{"compound": "In2Ga5As7", "space_group": "P1", "system": "-1.2% biaxial strain in the (100) plane", "method": "PET-MAD-S 1.6 (machine-learned potential)", "elastic strain energy [meV/atom]": 2.488, "average in-plane normal stress (+ tensile, − compressive) [GPa]": -1.444}
{"compound": "rhombohedral MgB2TiO6", "space_group": "R-3", "system": "-1.6% biaxial strain in the (11-20) plane", "method": "PBE", "elastic strain energy [meV/atom]": 4.919, "average in-plane normal stress (+ tensile, − compressive) [GPa]": -4.996}
{"compound": "Fe3Ag3Ga2", "space_group": "Pmmm", "system": "+1.12% shear strain between [010] and [001]", "method": "PET-OMat-S (machine-learned potential)", "elastic strain energy [meV/atom]": 0.314, "shear stress τ [GPa]": 0.592}
{"compound": "monoclinic intermetallic W7Mo", "space_group": "C2/m", "system": "+1.5% biaxial strain in the (001) plane", "method": "PET-OMAD-S (machine-learned potential)", "elastic strain energy [meV/atom]": 9.763, "average in-plane normal stress (+ tensile, − compressive) [GPa]": 6.576}
{"compound": "tetragonal Y3Si6N11", "space_group": "P4bm", "system": "-1.5% biaxial strain in the (110) plane", "method": "PET-MAD-S 1.6 (machine-learned potential)", "elastic strain energy [meV/atom]": 6.136, "average in-plane normal stress (+ tensile, − compressive) [GPa]": -5.582}
{"compound": "monoclinic zirconium niobium tungsten carbide (Zr2NbWC4)", "space_group": "C2/m", "system": "+1.2% uniaxial strain along [100]", "method": "PET-OMat-S (machine-learned potential)", "elastic strain energy [meV/atom]": 2.062, "uniaxial stress (+ tensile, − compressive) [GPa]": 4.705}
{"compound": "YInSi2O7", "space_group": "C2", "system": "-2% uniaxial strain along [001]", "method": "PET-OMat-S (machine-learned potential)", "elastic strain energy [meV/atom]": 1.930, "uniaxial stress (+ tensile, − compressive) [GPa]": -2.350}
{"compound": "trigonal magnesium zinc oxide (Mg3Zn5O8)", "space_group": "P3m1", "system": "+1% uniaxial strain along [1-100]", "method": "rigid-ion Morse (force field)", "elastic strain energy [meV/atom]": 0.347, "uniaxial stress (+ tensile, − compressive) [GPa]": 0.952}
{"compound": "rock salt RbF", "space_group": "Fm-3m", "system": "-2% biaxial strain in the (110) plane", "method": "PBE+D4", "elastic strain energy [meV/atom]": 2.941, "average in-plane normal stress (+ tensile, − compressive) [GPa]": -1.033}
{"compound": "Ba2ZrTiO6", "space_group": "P4/mmm", "system": "+1.6% uniaxial strain along [001], other dimensions held", "method": "PET-OMAD-S (machine-learned potential)", "elastic strain energy [meV/atom]": 3.062, "uniaxial stress (+ tensile, − compressive) [GPa]": 4.404}
{"compound": "Fe8PtNi3", "space_group": "P-3m1", "system": "+1.5% uniaxial strain along [0001]", "method": "EAM (force field)", "elastic strain energy [meV/atom]": 1.853, "uniaxial stress (+ tensile, − compressive) [GPa]": 3.350}
{"compound": "tetragonal LiSbO2", "space_group": "P4mm", "system": "+1.6% uniaxial strain along [110]", "method": "rev-vdW-DF2", "elastic strain energy [meV/atom]": 2.144, "uniaxial stress (+ tensile, − compressive) [GPa]": 2.862}